First-principles data

Formula	Symmetry	Case	Theory	Remark	Result
the reaction N2H4* → 2 NH2* on Ru(0001) precovered with 1.3 hfac per nm²	-	1.59 nm² cell, hfac: hexafluoroacetylacetonate	rev-vdW-DF2	not checked against measurements	reaction energy (each species adsorbed separately) -1.00 eV
VN	P-6m2	Ti migration by the vacancy mechanism, on V's site, paired with a vacancy of V	r2SCAN meta-GGA	not checked against measurements	solute-vacancy binding energy (positive if they attract) 0.38 eV